Computed values

We ran r2SCAN meta-GGA on polar orthorhombic HfO2 (Pca2₁) with N on 3.12% of anion sites, charge-compensated by vacancies on 1.56% of O sites ((001) film, ε_biaxial = +2%, Hf32O61N2 per cell, monodomain, long axis ∥ x_1, P (vs. fluorite) along +x_3) (remark: not checked against measurements) and found that its piezoelectric charge constant d33,f of a clamped film, perpendicular to the film plane is -4.48 pm/V.

When w-AlN:B with B at 16.7% of cation sites ((0001) thin film under -3% biaxial strain, one quasirandom Al40B8N48 supercell, monodomain state) is calculated with r2SCAN+rVV10 (remark: this method missed its lab check; linear only in small strains; functionals disagree widely), the piezoelectric charge constant d33,f of a clamped film, perpendicular to the film plane is -1.03 pm/V.

We ran DFT-LDA on polar orthorhombic (Pca21) HfO2 with Ti on 12.5% of the cation sites ((111) film at -2% biaxial strain, one quasi-random Hf28Ti4O64 cell, single domain, axis 1 the long one and 3 along the polarization as counted from fluorite) (remark: not checked against measurements) and found that its piezoelectric charge constant d33,f of a clamped film, perpendicular to the film plane is -1.87 pm/V.

When polar orthorhombic (Pca21) ZrO2 with La on 6.25% of the cation sites and compensating vacancies on 1.56% of the O sites ((111) film at -2% biaxial strain, one quasi-random Zr30La2O63 cell, single domain, axis 1 the long one and 3 along the polarization as counted from fluorite) is calculated with GGA-PBEsol (remark: not checked against measurements), the piezoelectric charge constant d33,f of a clamped film, perpendicular to the film plane is -6.22 pm/V.

When polar orthorhombic (Pca21) ZrO2 with Ti on 6.25% of the cation sites ((001) film at -2% biaxial strain, one quasi-random Zr30Ti2O64 cell, single domain, axis 1 the long one and 3 along the polarization as counted from fluorite) is calculated with GGA-PBEsol (remark: not checked against measurements), the piezoelectric charge constant d33,f of a clamped film, perpendicular to the film plane is -2.35 pm/V.

We ran r2SCAN meta-GGA on wurtzite AlN with Zn on 16.7% of the cation sites and Zr on 16.7% of the cation sites ((0001) film at -2% biaxial strain, one quasi-random Al32Zn8Zr8N48 cell, single domain) (remark: the same calculation in r2SCAN+rVV10 missed its lab check) and found that its piezoelectric charge constant d33,f of a clamped film, perpendicular to the film plane is 4.89 pm/V.

We ran HSE06 hybrid DFT on polar orthorhombic Hf0.5Zr0.5O2 containing Si on 6.25% of cation sites and uncompensated V_O on 3.12% of O sites (fully relaxed, one Hf15Zr15Si2O62 special quasirandom structure (SQS), single-domain, x_1 along the long axis and x_3 along P, with P referenced to fluorite) (remark: not checked against measurements; the polar phase is strongly distorted; functionals disagree widely) and found that its piezoelectric strain coefficient d33,f of a laterally clamped film, along c is -17.94 pm/V.

When w-Al0.75Sc0.25N:Ga with Ga at 8.33% of cation sites ((0001) thin film under -1% biaxial strain, one quasirandom Al32Sc12Ga4N48 supercell, monodomain state) is calculated with r2SCAN meta-GGA (remark: the same calculation in r2SCAN+rVV10 missed its lab check), the piezoelectric charge constant d33,f of a clamped film, perpendicular to the film plane is 6.24 pm/V.

We ran r2SCAN+rVV10 on w-AlN:Sc with Sc at 33.3% of cation sites ((0001) thin film under +1% biaxial strain, one quasirandom Al32Sc16N48 supercell, monodomain state) (remark: not checked against measurements) and found that its piezoelectric charge constant d33,f of a clamped film, perpendicular to the film plane is 15.72 pm/V.

We ran DFT-LDA on w-GaN:Sc with Sc at 50% of cation sites ((0001) thin film under -2% biaxial strain, one quasirandom Ga24Sc24N48 supercell, monodomain state) (remark: the same calculation in r2SCAN+rVV10 missed its lab check) and found that its piezoelectric charge constant d33,f of a clamped film, perpendicular to the film plane is 10.40 pm/V.

When vacancy-compensated Sc-doped Pca2₁ HfO2, Sc on 12.5% of cation sites and vacancies on 3.12% of O sites ((111) film, -2% biaxial strain, Hf28Sc4O62 SQS cell, single domain, axis 1 = long axis, axis 3 ∥ P (fluorite reference)) is calculated with DFT-LDA (remark: not checked against measurements), the piezoelectric charge constant d33,f of a clamped film, perpendicular to the film plane is -3.37 pm/V.

When polar orthorhombic (Pca21) ZrO2 with Ba on 3.12% of the cation sites and compensating vacancies on 1.56% of the O sites ((111) film at -3% biaxial strain, one quasi-random Zr31BaO63 cell, single domain, axis 1 the long one and 3 along the polarization as counted from fluorite) is calculated with DFT-LDA (remark: not checked against measurements), the piezoelectric charge constant d33,f of a clamped film, perpendicular to the film plane is -4.92 pm/V.